We ran PBEsol on tetragonal In1 Np2 Rh2(100) (P4/mbm) (3.7 Å thick film) and found that its surface energy γ is 1.6 J/m2. When trigonal Ba1 O6 Ru1 Sb2 Sr2 (P3m1) is calculated with r²SCAN, the crystal density is 6.528 g/cm3, the ⟨dNN⟩ is 2.208 Å, the a-axis lattice constant is 5.709 Å, the unit cell dimension c is 6.788 Å, the Ba–neighbour distance averaged over the 6 closest atoms is 2.826 Å and the Sr–neighbour distance averaged over the 6 closest atoms is 2.728 Å. When CaPtIn5 (P4/mmm) is calculated with HSE06, the electronic density of states near the Fermi level (within about 0.4 eV) is 0.295 states/eV per atom. We ran r²SCAN on the (001) surface of Co8Ga (I4/mmm) (7.0 Å film) and found that its surface energy γ is 2.3 J/m2. When tetragonal Cu4 Rh1 Zn5(110) (P4/mmm) (6.3 Å thick film) is calculated with rev-vdW-DF2 (remark: doubtful: the cells may differ in a second way, such as a distortion that only some of them made, so their differences needn't come from the stated change), the work function Φ is 4.9 eV. When Ta substituting for V in NbVO5 (Pnma) (1 in 4) is calculated with HSE06 (remark: doubtful: it includes the strain energy of another functional's geometry), the substitution energy E_sub is -1.1 eV. When AgMnZrS4 (Imma) is calculated with PBEsol (remark: not the ground state), the atomic volume is 20 A^3/atom. When the Co_Fe defect (site 1 of 2) in hexagonal Fe2 Yb1 (P6_3/mmc) (12.5% Co doping) is calculated with HSE06, the electronic density of states near the Fermi level (within about 0.4 eV) is 0.678 states/eV per atom, the spin polarization near the Fermi level is -65.87 %, the net spin magnetisation per cell is 18.8 Bohr magnetons and the largest atomic spin magnetic moment is 2.891 Bohr magnetons.